Crystal, Symmetry, Case, Theory, Conduction band minimum below the vacuum level [eV], experimental value
monoclinic Mg3MoN4, C2/m, "(001) surface, 12.1 Å film", hybrid DFT (HSE06), 1.7, -
hexagonal BaO, P6_3/mmc, "(10-10) surface, 15.6 Å film", rVV10, 1.6, BaO (Fm-3m): electron affinity 1 eV
trigonal Cs2PtF6, P-3m1, "(11-20) surface, 9.3 Å film", hybrid DFT (HSE06), 3.2, -
rhombohedral KN3, R-3m, "(11-20) surface, 8.3 Å film", DFT (PBEsol), 1.0, -